| Crystal | Symmetry | Functional | Mass of iodine liberated in step 1 relative to initial sample mass [%] |
|---|---|---|---|
| La₆OsI₁₀ | P1̄, no. 2 | a search for the first decomposition (r²SCAN+rVV10), in part estimated by learned potentials | 4.7 |
| Sr₃PtI₄ | P6₃/m, no. 176 | r²SCAN+rVV10 | 13.1 |